1. ZnO, pair made of a missing O atom and interstitial H, net magnetization 1 μB (q = +2), 0 μB (q = +1), metastable geometry for q = +1: DD-r²SCAN (remark: one charge is never the lowest (negative U); the pair isn't bound at some charges; such barriers missed their lab check, and real ones can be far lower) height of the crossing point above the initial-state minimum in the configuration coordinate diagram, electron capture at q = +2 0.24 eV, non-radiative electron-capture barrier by Marcus theory, starting from charge state +2 0.13 eV, Marcus-theory energy barrier to hole capture, initial charge +1 0.01 eV
2. amorphous HfO2 surface at a coverage of 6.7 OH per nm², Cl atom (in Cl3Hf; bonded to Hf, and to Hf of the surface) of the adsorbed product of the step O-H* + HfCl4 → O-HfCl3* + HCl, adsorbate coverage of 0.84 per nm²: PBEsol ΔSCF on r²SCAN+rVV10 geometries (remark: not checked against measurements; one small patch, and a learned potential made the glass; the product may have lower forms) ΔE_B(Cl 2p3/2) relative to Hf-bonded Cl in HfCl4 gas -2.88 eV
3. reaction Ti(CH3CH(CH2)CH3)Cl3* + H* → TiCl3* + CH3CH(CH3)CH3* on Al-terminated γ-TiAl(110): r²SCAN+rVV10//rev-vdW-DF2 (remark: the same calculation in rev-vdW-DF2 missed its lab check; a much lower path may exist; the slab's lower magnetic state isn't used) activation barrier with respect to the separately adsorbed reactants 1.37 eV
4. a-InGaZnO4 model prepared by cooling at 270 K/ps, O atom (neighbours Ga at 1.87 Å (which has 4 O), Zn at 2.01 Å (4 O), Zn at 2.08 Å (4 O), In at 2.30 Å (6 O)), non-defective cell, melt-quench realization 5: r²SCAN ΔSCF (remark: not checked against measurements; a learned potential made the glass) O 1s core-level shift (CLS) from the mean O binding energy in the pristine film 0.57 eV
5. antipolar orthorhombic (Pbca) HfO2 with Ba on 3.12% of the cation sites and compensating vacancies on 1.56% of the O sites, clamped to the polar phase's (001) plane at 0% biaxial strain, in its own lowest orientation, one quasi-random Hf31BaO63 cell: DFT-PBEsol (remark: not checked against measurements) energy difference from the polar Pca2_1 film, E − E_film(Pca2_1) -16.2 meV per formula unit
6. Gd/F co-substituted anatase TiO2 with 1 Gd on the Ti sublattice and 1 F on the O sublattice per 8 f.u., most stable of the configurations considered, cell and ions relaxed without stress, Cm (No. 8), a ≤ b along the ideal anatase axes: DFT (LDA) (remark: the same calculation in r2SCAN+rVV10 missed its lab check; the cell is polar, so this may be a frozen ferroelectric's response) a-axis soft-mode frequency 270 cm⁻¹, soft-mode frequency (E ∥ b) 45 cm⁻¹, wavenumber of the soft transverse optical phonon polarised along c 354 cm⁻¹, Δε_soft/ε_ion along a 0.44, fraction of the b-axis ionic permittivity due to the soft mode 0.23, soft-mode fraction of the ionic dielectric constant along c 0.24
7. (0001) surface of LaF3, reaction La* + F* + Si(CH3)3(OCH3)(g) → La(OCH3)* + SiF(CH3)3(g) at a top La atom (originally bonded to 9 F), 1.33 nm^2 surface supercell: RPBE//r²SCAN+rVV10 (remark: not checked against measurements) ligand-uptake reaction energy 0.17 eV
8. alpha-quartz SiO2 [P3221], Ge on Si's site, charge -1, spin 1/2, about C1 symmetry, nucleus: O with 2 Si at 1.60 to 1.63 Å, 3.29 Å from the atom with the most spin: DFT-HSE06 (remark: a lower, rearranged state exists) principal component of A(¹⁷O) with the smallest absolute value -13.1 MHz, ¹⁷O principal hyperfine coupling constant (middle by magnitude) -13.2 MHz, ¹⁷O A-tensor eigenvalue of largest magnitude -16.5 MHz, core-polarization contribution to the ¹⁷O isotropic hyperfine coupling constant 0.41 MHz
9. otherwise unpassivated GaN(10-10) surface, reaction NH2* → NH* + H* (decomposition of an adsorbed fragment; the group's H moves to a surface N atom that is three or more bonds from its site, and its N atom bonds to a surface Ga atom that is two bonds from its site) at two bonded surface atoms (Ga-NH2 and N-H), periodic surface cell, 1.32 nm²: r²SCAN+rVV10 zero-point correction to the activation barrier (from an intermediate) -0.14 eV, zero-point correction to ΔE_rxn 0.01 eV
10. amorphous oxide with a metal composition of In:Ga:Zn = 1:3:2, Zn atom (bonded to 4 O; 2.91 Å from the defect) at interstitial H (charge -1; as H on metal; nearest metals In at 1.8 Å, Zn at 2.2 Å, Zn at 2.9 Å, Zn at 2.9 Å and Ga at 3.1 Å): DFT-r2SCAN (remark: such values missed their lab check; a learned potential made the glass; usually not the lowest form at this charge; includes a lasting rearrangement of the glass) C_Q(⁶⁷Zn) 22.1 MHz, quadrupolar asymmetry parameter η_Q 0.29
11. the gas-phase dissociative electron attachment e⁻ + NiI → Ni⁻ + I: r²SCAN-D4//ωB97X-D3(BJ) (remark: not checked against measurements; includes a large, rough spin-orbit shift) 0 K thermochemical threshold energy 1.83 eV
12. gaseous Mo(CO)(N2)⁻, quartet, anion of: carbonyl(dinitrogen)molybdenum: B2GP-PLYP-D3(BJ)//ωB97X-D3(BJ) (remark: a ground state's spin is unsure) spin-state splitting E_sextet − E_quartet (no ZPE) 0.17 eV